Simulation summary

r2SCAN+U and HSE06 gives Sr2CoTiO6 (Fm-3m) a highest polar LO phonon frequency of 780 1/cm. r2SCAN+rVV10 predicts that the potassium indium phosphide K₃InP₂ (Ibam, no. 72) has a u_rms(K) along a at 298 K of 0.170 Å, a root mean square displacement (RMSD) of K along the crystallographic b axis at 298 K of 0.177 Å, an rms displacement of K along c at 298 K of 0.184 Å, a u_rms(In) along a at 298 K of 0.121 Å, a root mean square displacement (RMSD) of In along the crystallographic b axis at 298 K of 0.118 Å and an rms displacement of In along c at 298 K of 0.107 Å. r2SCAN+rVV10 and r2SCAN gives ScCuBaTe₂Se (Cmcm, no. 63) a frequency of the most intense IR-active phonon of 144 1/cm, an IR intensity of the most intense mode of 591 km/mol, a total IR intensity of 1912 km/mol and a highest polar LO phonon frequency of 248 1/cm. r2SCAN+rVV10 predicts that AuFrSiS₃ (C2/m, no. 12) (at a temperature of 300 K) has a κ-weighted median phonon group velocity for transport along the most conductive direction of 0.93 km/s and a τ_median of heat carriers along the axis of largest κ of 5.9 ps. r2SCAN gives 1111-type FeCaAsF (at a temperature of 600 K) a 50% quantile of the κ_L-weighted phonon frequency distribution of 71 1/cm and a 90% quantile of the κ_L-weighted phonon frequency distribution of 220 1/cm. r2SCAN predicts that MgWO4 (Pbcn) (at 600 K) has a κ_L along a in a single 100 nm grain of 2.6 W m⁻¹ K⁻¹, a κ_L along b in a single 100 nm grain of 2.5 W m⁻¹ K⁻¹ and a lattice thermal conductivity κ_L of an individual 100 nm crystallite along the c axis of 2.5 W m⁻¹ K⁻¹. PBEsol with spin–orbit coupling gives Hf6Al2N (Fm-3m) a Drude plasma frequency of 2.1 eV, a root mean square electron velocity on the Fermi surface of 0.20 ×10⁶ m/s, a N_↑(E_F) + N_↓(E_F) of 0.83 per eV per atom, a λ_e-ph of 0.70, a λ_tr of 0.70 and a phonon energy at 50% of the integrated transport EPC strength λ_tr of 12 meV. r2SCAN predicts that Sr-åkermanite (strontium magnesium disilicate) has an average self-force constant of Sr of 112 N/m, an average self-force constant of Mg of 233 N/m, an average self-force constant of Si of 757 N/m and an average self-force constant of O of 295 N/m. r2SCAN+rVV10 and r2SCAN predicts that the barium titanium phosphide Ba₄TiP₄ (P4̄3n, no. 218) has a maximum longitudinal piezoelectric coefficient e_33* of 0.14 C/m², a max. longitudinal piezo coefficient d of 4.3 pC/N, a maximum shear piezoelectric coefficient d of 7.5 pC/N, a magnitude of the hydrostatic piezoelectric strain constant of 0.0 pC/N, an effective g_33 along the optimum direction of 26.9 mV m/N and a max. thickness-mode k² of 0.2 %. r2SCAN+U gives SrMn₂P₄O₁₄ (P1̄, no. 2) (at a temperature of 300 K) a 50% quantile of the κ_L-weighted phonon frequency distribution of 66 1/cm and a 90% quantile of the κ_L-weighted phonon frequency distribution of 305 1/cm. r2SCAN gives CdAg₂SiSeS₃ (Cm, no. 8) (remark: signs depend on the cell's orientation) a piezoelectric charge constant (d11) of -0.2 pC/N, a piezoelectric charge constant (d12) of 0.9 pC/N, a piezoelectric charge constant (d13) of -0.1 pC/N, a piezoelectric charge constant (d15) of 17.7 pC/N, a piezoelectric charge constant (d24) of -14.3 pC/N and a piezoelectric charge constant (d26) of -0.2 pC/N. HSE06 with spin–orbit coupling gives CB electrons in monoclinic silicon pyrophosphate (P2₁/c, no. 14) a Seebeck coefficient at 600 K and a carrier concentration of 1e+18 cm⁻³ of -498 μV/K, a Seebeck coefficient at 600 K and a carrier concentration of 1e+19 cm⁻³ of -302 μV/K and a Seebeck coefficient at 600 K and a carrier concentration of 1e+20 cm⁻³ of -124 μV/K.